- substitutional selenium impurity at the Σ5 (210)[001] symmetric tilt grain boundary in face-centered cubic copper, 30-site bicrystal, 3.6 Å wide at its narrowest, GBs every 12 Å, one Se atom per 0.14 nm² of GB, strained along the GB normal at 0 K with lateral lattice constants fixed, ε = 0 at the pristine bicrystal length, positive = tensile: DFT (PBEsol) (remark: not fully relaxed; a rearranged structure's, as it has already given way in part) σn at ε = 11.25% 5.9 GPa, σn at ε = 12% 5.2 GPa, σn at ε = 19.5% 3.9 GPa, σn at ε = 21% 6.8 GPa